First-principles data

We ran one-shot HSE06 on r2SCAN+rVV10 orbitals and geometries on an unsupported (001) nanosheet comprising 6 cationic layers of m-Hf0.5Zr0.5O2 (P21/c) (Hf and Zr in alternate planes, 2×1 cell, bare, doped with 2 N for O and 1 O vacancy per 53 Å² cell, dopants in the second cation layer at the face with the lower vacuum level before doping) (remark: not checked against measurements) and found that its ΔE_sol (reactant NH3, product H2O) is 2.961 eV per N.